DFT results

- copper magnesium tin selenide (Cu2MgSnSe4) in I-4, element: Cu: DFT (r2SCAN) mean Cu 2p3/2 core-level shift due to screening 0.91 eV